Simulation summary

Compound & Symmetry & Case & Theory & Remark & Result \\
\hline
trigonal LiTl2GaF6 (lithium thallium gallium fluoride) & P-3m1 & (11-20)-oriented surface, t_film = 5.9 Å & PBEsol & - & E_vac − E_CBM 2.36 eV \\
orthorhombic Na2AuCoO4 (sodium gold cobalt oxide) & Amm2 & (010)-oriented surface, t_film = 9.0 Å & r2SCAN & not the ground state & specific surface energy 0.31 J m⁻² \\
monoclinic Ag-Cu compound Ag4Cu5 & Cm & - & r2SCAN & - & lattice parameter a 4.017 Å; lattice parameter b 4.014 Å; lattice parameter c 15.82 Å \\
CoCu3Al6 & P3m1 & Zn substituting for Al (site 6 of 6), 1 in 18 & AM05 & - & density of states within about 0.4 eV of the Fermi energy 0.216 states/eV per atom \\